Calculated properties

hybrid DFT (HSE06) predicts that tetragonal AgZn2InTe4 in I-42m has a theoretical band gap of 1.53 eV.
hybrid DFT (HSE06) gives Nd2GaTe in Cmcm (remark: 4f levels left out) a theoretical band gap of 0.00 eV.
As measured, InN (P63mc) has a band gap of 0.7 eV (approximate). r²SCANh predicts that wurtzite InN in P63mc has a theoretical band gap of 0.62 eV.
hybrid DFT (HSE06) predicts that monoclinic NaCaBe2(BO3)2F in Cc has a theoretical band gap of 7.02 eV.
G0W0 with spin-orbit coupling gives Ag2HgSnTe2S2 in C2 a theoretical band gap of 0.44 eV.
hybrid DFT (HSE06) gives Mg5O4(OH)2 in P-3m1 a theoretical band gap of 6.01 eV.
hybrid DFT (HSE06) gives K4Pb3O8 in R-3m a theoretical band gap of 1.93 eV.
hybrid DFT (HSE06) predicts that monoclinic Ra3La(CN2)2F5 in Cm has a theoretical band gap of 4.91 eV.
hybrid DFT (HSE06) predicts that cubic AcSb in Fm-3m (remark: without spin-orbit coupling) has a theoretical band gap of 0.10 eV.
evGW0 predicts that TlYS2 in R-3m has a theoretical band gap of 2.65 eV.
r²SCAN+U predicts that triclinic Li5Mn3Ti2O10 in P-1 has a theoretical band gap of 1.44 eV.
hybrid DFT (HSE06) gives tetragonal Rb3Au2Br in I4/mmm a theoretical band gap of 3.14 eV.
hybrid DFT (HSE06) gives monoclinic TlAsO2 in Cc a theoretical band gap of 3.34 eV.
hybrid DFT (HSE06) gives monoclinic CuBSeS in Cc a theoretical band gap of 2.37 eV.
PBE0 gives Fe4O5 in Cmcm a theoretical band gap of 0.00 eV.
hybrid DFT (HSE06) gives monoclinic Sr3B2S6 in C2/c a theoretical band gap of 3.29 eV.
GW (G0W0@r²SCAN) gives orthorhombic POClF2 in Pnma a theoretical band gap of 10.18 eV.
DFT (r2SCAN) predicts that tetragonal TiP in I41md has a theoretical band gap of 0.00 eV.
Experimentally, Sc2Se3 (Fddd) has a band gap of 2.13 eV. hybrid DFT (HSE06) predicts that Sc2Se3 in Fddd has a theoretical band gap of 1.38 eV.
hybrid DFT (HSE06) gives tetragonal LiTcO4 in I-4 a theoretical band gap of 5.21 eV.
r²SCAN+rVV10 predicts that triclinic AgZn3GaS5 in P1 has a theoretical band gap of 2.18 eV.
hybrid DFT (HSE06) gives rhombohedral BaSrNBr in R-3m a theoretical band gap of 2.38 eV.
hybrid DFT (HSE06) gives cubic Mg4TeS3 in Pm-3m a theoretical band gap of 2.67 eV.
r²SCAN+U+rVV10 predicts that monoclinic V6O5F19 in Cm has a theoretical band gap of 1.82 eV.